Computed values

Compound	Symmetry	Case	Functional	Unit-cell parameter a [angstrom]	Cell parameter along the c axis [angstrom]	Mean dopant-site bond length (CN = 12) [angstrom]	Volumetric strain based on volume per atom [%]
MgZr3Ti2	P4/mmm	manganese on the magnesium site, 1 in every 4 substituted	r2SCAN	3.062	13.38	3.183	-1.702